Computed values

Compound, Space group, Case, Method, Remark, Result
hexagonal YCl₂, "P6₃/mmc, #194", -, DFT (PBEsol), the magnetic order is undecided, net moment 0.00 μB/atom
rhombohedral Ca₂Fe₃Sb(PO₄)₆, "R3, #146", -, r²SCAN+U, -, shear modulus 56 GPa; Young's modulus 143 GPa
triclinic Bi₆TeO₁₂, "P1̄, #2", -, r2SCAN meta-GGA, -, shear modulus 26 GPa; Young's modulus 65 GPa
rhombohedral ZnAlBiTe, "R3m, #160", temperature: 300, "Boltzmann equation in PET-MAD, on a structure that the potential relaxed and DFT didn't", -, "mean lattice thermal conductivity at 300 K by the Boltzmann equation in a learned potential 12.83 W/(m K); lattice thermal conductivity in its best direction at 300 K by the Boltzmann equation in a learned potential 13.05 W/(m K); lattice thermal conductivity in its worst direction at 300 K by the Boltzmann equation in a learned potential 12.39 W/(m K); ratio of the best direction's lattice thermal conductivity to the worst's at 300 K by the Boltzmann equation in a learned potential 1.05; mean lattice thermal conductivity with one isotope of each element at 300 K by the Boltzmann equation in a learned potential 13.03 W/(m K); mean width of the phonons, as a share of their frequency, at 300 K by the Boltzmann equation in a learned potential 0.76 %"
orthorhombic LiAlC, "Pnma, #62", -, QSGW with the vertex, -, band gap by QSGW with the vertex 2.20 eV; least direct gap by QSGW with the vertex 2.20 eV
monoclinic Ca₅Si₂N₆, "C2/m, #12", temperature: 300, HSE06 hybrid DFT, -, lattice thermal conductivity in its best direction at 300 K by the Boltzmann equation in HSE06 2.42 W/(m K); mean lattice thermal conductivity with one isotope of each element at 300 K by the Boltzmann equation in HSE06 1.96 W/(m K); share of the heat-carrying phonons' scattering that is by four-phonon collisions at 300 K by the Boltzmann equation in HSE06 14.7 %; free path beyond which half of the heat is carried at 300 K by the Boltzmann equation in HSE06 2.3 nm; lattice thermal conductivity along a at 300 K by the Boltzmann equation in HSE06 2.32 W/(m K); lattice thermal conductivity along b at 300 K by the Boltzmann equation in HSE06 1.60 W/(m K)
Y3Te4, R-3m, spin-orbit: if heavy, "the Boltzmann equation for a metal (on r²SCAN's electron-phonon coupling, with PBEsol's spin-orbit correction)", -, "phonon-limited resistivity at 300 K 123.35 μΩ cm; phonon-limited resistivity at 300 K along the best direction in r2SCAN, with any correction for spin-orbit coupling 83.96 μΩ cm; ratio of the highest to the lowest resistivity by direction in r2SCAN, with any correction for spin-orbit coupling 23.88; mean free path of electrons at 300 K in r2SCAN, with any correction for spin-orbit coupling 3.9 nm; Drude lifetime of the electrons at 300 K in r2SCAN, with any correction for spin-orbit coupling 7.2 fs; resistivity at 300 K of a square wire 8 nm wide in r2SCAN, with any correction for spin-orbit coupling 108.5 μΩ cm"
monoclinic TlNi₃ScHf₃Te₈, "Cm, #8", temperature: 300, HSE06 hybrid DFT, -, lattice thermal conductivity along c at 300 K by the Boltzmann equation in HSE06 0.09 W/(m K)